Bi$_2$La$_3$Te (Immm, #71) was studied in r2SCAN, where its ΔH$_f$ equals -1.52 eV/atom.
Within HSE12s, the (100) facet of ZnSr$_2$NAs (P2$_1$/m, #11) (19.5-Å-thick slab) is found to have an ionization potential (IP) of 2.59 eV.
Within HSE06, the (010) surface of MgSnPAs (Cc) (12.7 Å film) is found to have a calculated energy band gap of 1.70 eV.
A neutral Ag vacancy in IrAgCu6 (P4/mmm) (32-atom cell) was studied in HSE06, where its density of states N(E) averaged over approximately E$_F$ ± 0.4 eV equals 0.329 states/eV per atom.
Within r2SCAN+D3(BJ), 6R-TaS$_2$ is found to have a density of states N(E) averaged over approximately E$_F$ ± 0.4 eV of 0.502 states/eV per atom.
Within LDA, neutral Zn on the Ti site (Zn$_{Ti}$) (next to 3 N) in ZnTi$_3$CN (P$\bar{3}$m1, #164) (48-atom supercell, elemental reference states) (remark: doubtful: it includes the strain energy of another functional's geometry) is found to have an energy of formation of 2.47 eV.
The (110) facet of Ni$_3$IrB$_2$ (C2/m, #12) (10.1-Å-thick slab) was studied in PBEsol, where its density of states N(E) averaged over approximately E$_F$ ± 0.2 eV equals 0.602 states/eV per atom.
Within PET-OMat-S (machine-learned potential), Bi substituting for Te (site 3 of 4) in HfSnTe4 (P3m1) (1 in 16) (remark: doubtful: it includes the strain energy of another functional's geometry) is found to have an energy of substitution of 1.71 eV.
Te incorporated on the Sb sublattice (Te$_{Sb}$) (site 4 of 5) in Al$_6$AsSb$_5$ (Cm, #8) (1 out of 30) was studied in PBEsol (remark: doubtful), where its energy of substitution equals 0.27 eV.
The neutral Rh vacancy (V$_{Rh}$) (site 1 of 3) in SnRh$_5$ (Cmmm, #65) (36 atoms/cell) was studied in HSE06, where its density of states N(E) averaged over approximately E$_F$ ± 0.4 eV equals 0.808 states/eV per atom.
A (001) film of TiO2 (about 7 Å thick, with Hf for the outermost Ti) was studied in HSE06, where its calculated energy band gap equals 3.67 eV.
Eu incorporated on the La sublattice (Eu$_{La}$) in NbLaBa$_2$O$_6$ (C2/m, #12) (1 out of 4) was studied in PBEsol, where its a-axis length equals 10.40 angstrom, its lattice constant b equals 6.020 angstrom, its lattice constant c equals 6.107 angstrom, its ⟨d⟩ from the doped site to its 6 NNs equals 2.306 angstrom and its change in cell volume per atom equals -1.044 %.
Ti6CuAlGa (P-6) was studied in LDA, where its density of states N(E) averaged over approximately E$_F$ ± 0.4 eV equals 1.189 states/eV per atom.
Pt$_3$SnS$_8$ (P2/m, #10) was studied in rVV10, where its hole effective mass m$_h$* harmonically averaged over directions equals 0.695 m_0, its Voigt–Reuss–Hill shear modulus equals 29.31 GPa, its E$_{VRH}$ equals 72.79 GPa and its polycrystalline Poisson's ratio ν (Hill average) equals 0.242.
The (10$\bar{1}$1) facet of Zn$_2$MgN$_2$ (P$\bar{3}$m1, #164) (12.8-Å-thick slab) was studied in PBEsol, where its specific surface energy equals 1.10 J/m2.
Within BLYP, Zr6NO (R-3) is found to have a density of states N(E) averaged over approximately E$_F$ ± 0.4 eV of 0.747 states/eV per atom.